DFT results

crystal & symmetry & system & functional & remark & result \\
\hline
AlN & P6$_{3}$mc & c-type threading dislocation, Burgers vector [0001], line along [0001], core structure: double 6 ring, with bonds between like atoms, dipole array with cores 19 Å apart & r2SCAN & this method missed its lab check & excess core energy per unit length over the most stable r2SCAN core structure 0.289 eV/Å \\
InN & P6$_{3}$mc & perfect a-type screw dislocation in the basal plane, Burgers vector 1/3⟨11-20⟩, line along ⟨11-20⟩, core structure: glide set, reconstructed with a double period, dipole array with cores 17 Å apart & r2SCAN & this method missed its lab check; a filled level lies in the conduction band, which a lone core would probably empty & excess core energy per unit length over the most stable r2SCAN core structure 0.161 eV/Å \\
C & Fd$\bar{3}$m & 90° Shockley partials, Burgers vector 1/6⟨112⟩, line along ⟨110⟩, glide plane (111), core structure: glide set, with the single-period reconstruction, dipole array with cores 12 Å apart & HSE06 on r²SCAN geometries & the same calculation in r2SCAN missed its lab check & excess core energy per unit length over the most stable r2SCAN core structure 0.228 eV/Å \\
Ge & Fd$\bar{3}$m & perfect dislocation of 60° character, Burgers vector 1/2⟨110⟩, line along ⟨110⟩, glide plane (111), core structure: glide set, with a 5/7 ring and a single period, dipole array with cores 20 Å apart & HSE06 on r²SCAN geometries & the same calculation in r2SCAN missed its lab check; the cell has little or no gap, so it may not be converged; depends a little on where the elastic correction puts the line; the structures' cores lie at unlike spacings & excess core energy per unit length over the most stable r2SCAN core structure 0.107 eV/Å \\
CdTe & F$\bar{4}$3m & 30° Shockley partials, Burgers vector 1/6⟨112⟩, line along ⟨110⟩, glide plane (111), core structure: glide set, unreconstructed, dipole array with cores 22 Å apart & r2SCAN & this method missed its lab check & core energy relative to the lowest-energy core structure in r2SCAN, average of the Cd and Te cores 0.002 eV/Å \\
SiC & F$\bar{4}$3m & non-dissociated screw dislocation, Burgers vector 1/2⟨110⟩, line along ⟨110⟩, core structure: shuffle set, in the middle of a six-membered ring, dipole array with cores 15 Å apart & dielectric-dependent r²SCAN hybrid on r²SCAN geometries & the same calculation in r2SCAN missed its lab check; the lowest core is split in two, so its energy depends on the cell & excess core energy per unit length over the most stable r2SCAN core structure 0.241 eV/Å \\